First-principles data

HSE06 on r2SCAN geometries run on a-InGaZnO4, O atom (bonded to 2 In and 1 Ga; 2.53 Å from the defect) at interstitial H (charge -1; as a hydroxyl; nearest metals In at 2.6 Å, Zn at 2.6 Å, Ga at 2.7 Å, Ga at 2.8 Å and In at 3.0 Å) (remark: such values missed their lab check; a learned potential made the glass; metals trap two of the electrons, and in HSE06 such forms are almost never as stable as charge +1; includes a lasting rearrangement of the glass) finished: quadrupole coupling C_Q of ¹⁷O = 5.66 MHz